Sr2N2I (space group C2/c), O substituting for N, 1 in 12 | r2SCAN | mean density of states in a window of roughly ±0.4 eV centred on E_F 0.366 states/eV per atom